{"compound": "LaSb3O9", "space_group": "C2221", "method": "r2SCAN", "calculated bandgap energy [eV]": 2.16}
{"compound": "Co2NiMn", "space_group": "I4/mmm", "method": "revPBE", "calculated bandgap energy [eV]": 0.00}
{"compound": "TiYAl2O6", "space_group": "P-3m1", "method": "PW91", "calculated bandgap energy [eV]": 0.00}
{"compound": "Heusler MoCo2Si", "space_group": "Fm-3m", "method": "PBEsol", "calculated bandgap energy [eV]": 0.00}
{"compound": "Li3AsO4", "space_group": "I4/mmm", "method": "HSE06", "calculated bandgap energy [eV]": 3.14}
{"compound": "BaSrHf2O6", "space_group": "P4/mmm", "system": "shear strain of +3% between the [110] and [001] directions", "method": "PBE", "calculated bandgap energy [eV]": 3.52}
{"compound": "Sc2LuAlO6", "space_group": "P-6m2", "system": "uniaxial strain ∥ [0001]: -3%", "method": "PBEsol", "calculated bandgap energy [eV]": 3.45}
{"compound": "TiMoCN", "space_group": "P3m1", "system": "-2.4% equibiaxial strain in (10-10)", "method": "LDA", "calculated bandgap energy [eV]": 0.00}